First-principles data

formula, space group, case, method, remark, result
amorphous HfO₂ with 6.7×10¹⁴ OH/cm², -, "reaction O-[C4H12NSi]* + HfCpCl3 → O-Hf(C5H5)Cl2* + [C4H12NSi]Cl (HfCpCl3 = trichloro(cyclopentadienyl)hafnium) at a full inhibitor layer of bis(dimethylamino)dimethylsilane (bound by SiMe2(NMe2)2 + H* → SiC4H12N* + C2H7N; 1.7 per nm²), cell footprint 1.19 nm²", r2SCAN+rVV10, an unconfirmed saddle; one patch of a glass that a learned potential made, Bader charge on the reacting O atom in the transition state -1.37 e; Bader charge on the reacting Si atom in the transition state 2.95 e; Bader charge on the reacting Hf atom in the transition state 2.41 e; Bader charge on the reacting Cl atom in the transition state -0.73 e
pair of neutral Cd and Au atoms in vacuum, -, "lowest electronic state found, positive when Au carries the partial positive charge", scalar-relativistic r2SCAN, -, permanent dipole moment (PDM) at R = 0.4 Å 1.22 D; permanent dipole moment (PDM) at R = 0.45 Å -0.71 D; permanent dipole moment (PDM) at R = 0.5 Å -1.31 D; permanent dipole moment (PDM) at R = 0.6 Å 1.35 D; permanent dipole moment (PDM) at R = 0.7 Å -0.11 D; permanent dipole moment (PDM) at R = 0.8 Å 0.02 D
monoclinic Ga₂O₃, -, "Mg at the Ga position complexed with the O vacancy, charge 0, spin 1/2, on the O site with 3 Ga at a mean 1.91 Å and the Ga site with 6 O at a mean 2.00 Å, about C1 symmetry, nucleus: Mg with 5 O at 1.96 to 2.11 Å, part of the defect, 3.45 Å from the atom with the most spin", PBEsol on HSE06 geometries, this charge is never the stable one; the isotropic part lacks core polarization, isotropic part of the ²⁵Mg hyperfine tensor -3.93 MHz; anisotropic ²⁵Mg hyperfine coupling constant b (A∥ = a + 2b) -0.42 MHz
amorphous InGaZnO₄ (a-InGaZnO₄), -, "O atom (bonded to 2 In and 2 Zn; 2.65 Å from the defect) at an O vacancy holding one H (charge -1; as H on metal; the missing O was bonded to 1 In, 2 Ga and 1 Zn; nearest metals Ga at 2.0 Å, Zn at 2.0 Å, Ga at 2.2 Å, In at 2.4 Å and Zn at 3.3 Å)", r2SCAN, "not checked against measurements; a learned potential made the glass; it may ionize in a larger cell; metals trap two of the electrons, and in HSE06 such forms are almost never as stable as charge +1; without the cell's charged background, about 0.2 eV higher per unit of positive charge; with the core hole its sign may differ", initial-state O 1s core-level binding energy shift relative to the O average in the defect-free film -0.03 eV; initial-state O 1s core-level binding energy shift relative to the same atom in the defect-free structure 0.06 eV
"bare, unpassivated (001) surface of the C54 polymorph of TiSi₂", -, "Cl atom (bonded to Si; Cl-Si 2.05 Å; one of 2 alike) of intact adsorbed Si2Cl6, 0.64 nm⁻² coverage", r2SCAN ΔSCF on r2SCAN+rVV10 geometries, "not checked against measurements; the thin slab distorts; the surface is metastable, as it has a lower form; partly dissociated, with a bond stretched by over 18%; at best metastable, as a reacted form is lower; a bond of the surface opens; a charge-transfer final state, so the main line may lie higher", "ΔEB(Cl 2p3/2) relative to Si-bonded Cl in Si₂Cl₆ gas with the surface's pre-adsorption work function added -2.78 eV; screening term in ΔEB(Cl 2p3/2) relative to Si-bound Cl in Si₂Cl₆(g), with the adsorbate-free work function φ added to the Fermi-referenced EB -1.79 eV"
InHf₂C MAX phase, -, crystal structure from r2SCAN, LAK, -, "specific Sharvin conductance, (0001) plane 0.149 ×10¹⁵ S/m²; specific Sharvin conductance, (10-10) plane 0.446 ×10¹⁵ S/m²; specific Sharvin conductance, (11-20) plane 0.425 ×10¹⁵ S/m²; specific Sharvin conductance, (10-11) plane 0.442 ×10¹⁵ S/m²"
Laves phase Bi₂Cs, -, crystal structure from r2SCAN, r2SCAN + Boltzmann transport with a constant mean free path, "this method missed its lab check; without dispersion, so weakly bound layers or chains may lie too far apart; the bands' parts of the mean Hall coefficient nearly cancel, so unequal scattering could change even its sign", ordinary Hall coefficient for ωcτ ≪ 1 at 295 K (RH < 0 for electrons) -0.423 ×10⁻¹⁰ m³/C
cubic TiN, No. 225, "freestanding nanowire (growth direction [111], diameter 0.94 nm), 54-atom Ti₂₇N₂₇ repeat unit", r2SCAN, "magnetic here, unlike the bulk, perhaps spuriously; functionals differ widely on its moments", Fermi-level DOS per atom 0.239 states/(eV atom)
the gas-phase dissociative ionization e⁻ + NiHI → NiH⁺ + I + 2 e⁻, -, -, B2GP-PLYP-D3(BJ)//ωB97X-D3(BJ), not checked against measurements, reaction threshold energy from thermochemistry at 0 K 10.72 eV
β-Si₃N₄, No. 176, "Ti interstitial, net spin moment: 3 μB for charge +1, 2 μB for charge 0", r2SCAN, "one charge is never the lowest (negative U); the carrier changes its orbital on the way; from an extrapolated curve; such barriers missed their lab check, and real ones can be far lower", "classical electron trapping barrier from configuration-coordinate potential energy curves, defect charge +1 before capture 0.02 eV"
gas-phase protolysis Pt(acac)2 + N2H4 → Pt(NH2NH)(acac) + Hacac, -, "Hacac: acetylacetone (enol), acac: acetylacetonate", r2SCAN-D4//ωB97X-D3(BJ), the same calculation in ωB97M-V missed its lab check on activation energies; the saddle lies below the separated products, enthalpy of the singlet transition state relative to the separated reactants at 298 K 63.2 kJ mol⁻¹
dissociative electron attachment to gas-phase MoOF₃ yielding O⁻ and MoF₃, -, -, ωB97M-V//ωB97X-D3(BJ), not checked against measurements, reaction threshold energy from thermochemistry at 0 K 4.33 eV
breaking of the Al-O bond by aqueous Cl⁻ in aluminum silicate modeled as the cluster Al(OH)₂(H₂O)-OSi(OH)₃, -, "3 additional explicit H₂O, etchant at 1 mol L⁻¹, path starting with binding of the new group at the metal center", PBE0-D3(BJ)/SMD//B3LYP-D4, "this method missed its lab check; the metal has fewer neighbors than in many solids, so may react far more easily than its film; the metal may hold too few waters; ωB97M-V's barriers on metals are below measured ones; forms with a further bridge, which can be much lower, were left out", activation free energy at 25 °C (largest rise from the reactants or any earlier minimum) 61.4 kJ mol⁻¹; log10 of the per-bond transition state theory rate in s⁻¹ at 25 °C in 1 M etchant 2.0
reaction MoBr(CO)₄(g) + e⁻ → MoBr(CO)₃⁻(g) + CO(g), -, -, r2SCAN-D4//ωB97X-D3(BJ), not checked against measurements, reaction threshold energy from thermochemistry at 0 K -2.33 eV
bare (110) face of NiAl, -, "reaction Hf(NMe2)4 → C8H23HfN4* + H* (by C-H scission; Hf(NMe2)4 = tetrakis(dimethylamido)hafnium) at a full inhibitor layer of aniline (bound by aniline → C6H6N* + ½ H2; 4.3 per nm²), supercell area 0.92 nm², p_gas = 10 Pa", transition-state theory on optB88-vdW//r2SCAN+rVV10, "not checked against measurements; a higher saddle may lie on the way; an unconfirmed saddle; the inhibitors move aside, over an unknown barrier; with estimated vibrations", "log₁₀ of the net reaction rate per surface site (s⁻¹) at 150 °C, side reactions ignored -31.8; log₁₀ of the net reaction rate per surface site (s⁻¹) at 250 °C, side reactions ignored -27.0; log₁₀ of the net reaction rate per surface site (s⁻¹) at 350 °C, side reactions ignored -23.7"
the gas-phase reaction ReBr4 → ReBr3 + Br, -, -, ωB97M(2)//PBE0-D3(BJ), a ground state's spin is unsure, "bond dissociation enthalpy, ΔH_298 266.0 kJ mol⁻¹"
gaseous GaEt3(PH3), -, -, PBE0-D3(BJ), -, "d(Ga-C), centre to ligand 1.988 Å; d(Ga-P), centre to ligand 2.643 Å; partial charge on the central Ga from IAO population analysis 0.67 e; atoms-in-molecules (AIM) charge of the central Ga atom 1.26 e"
"metal-insulator-metal stack (amorphous ZrO₂, TiN(001) electrodes, O excess of 5.2 atoms/nm²)", -, Zr atom (bonded to 6 O at 2.07 to 2.24 Å and 1 N at 2.71 Å; 2.7 Å into the amorphous ZrO2 from the electrode's outer plane) in a stack, r2SCAN ΔSCF, atoms' shifts narrowly missed their lab check; one small model of the interface; the oxide's binding energies are probably too high, Zr 3d XPS binding energy difference (solid vs. Fermi level minus gas-phase ZrF₄ vs. vacuum level) -8.96 eV
Ru₈₀P₂₀ (amorphous), -, "non-spin-polarized, neighbour cutoff = sum of covalent radii + 0.45 Å", r2SCAN, a learned potential made the glass, average first-shell P-Ru distance 2.45 Å; average Ru–Ru bond length 2.78 Å
bare (10-10) face of AlN, -, "C atom (in C2H6N; bonded to 3 H and N; one of 2 alike) of the adsorbed product of the step SiMe3(NMe2) → SiMe3* + NMe2*, 1.08 nm⁻² coverage", r2SCAN ΔSCF on r2SCAN+rVV10 geometries, "its lab check passed, but had no case like this; the product may have lower forms", "C 1s binding energy (referenced to the vacuum level of the adsorbate-free surface, calibrated to one measured line) 289.98 eV"
pair of neutral He and Te atoms in vacuum, -, "lowest-energy state found, with respect to the isolated atoms", scalar-relativistic ωB97M-V, not checked against measurements, interatomic potential energy U(r) at r = 0.8 Å 57.84 eV; interatomic potential energy U(r) at r = 0.9 Å 35.95 eV; interatomic potential energy U(r) at r = 1 Å 22.45 eV; interatomic potential energy U(r) at r = 1.1 Å 14.16 eV; interatomic potential energy U(r) at r = 1.2 Å 9.077 eV; interatomic potential energy U(r) at r = 1.3 Å 5.965 eV
tetragonal (P42/nmc) ZrO2 with Si on 6.25% of the cation sites, -, "clamped to the polar phase's (001) plane at +2% biaxial strain, in its own lowest orientation, one quasi-random Zr30Si2O64 cell", r2SCAN+rVV10, "the tetragonal cell is distorted, and is tetragonal only on average", effective coordination of Si atoms 4.0; average first-shell bond length of Si 1.673 Å; effective coordination of Zr atoms 6.1; average first-shell bond length of Zr 2.135 Å; effective coordination of O atoms 2.8; average first-shell bond length of O 2.077 Å
the reaction CH3CH2C(O)CHCHCHC* + O* → CH3CH2C(O)CHCCHC* + OH* on Ru(0001), -, -, RPBE//rev-vdW-DF2, not checked against measurements, reaction energy at infinite separation of the adsorbed species 0.49 eV
fcc Rh(111) roughened by a two-layer-high mound of about one monolayer of its own atoms, -, periodic surface cell of 100 Å², r2SCAN, not checked against measurements, k∥-conserving fraction of electron reflection 0.15; R_inter (fraction of electrons reflected into another band) 0.54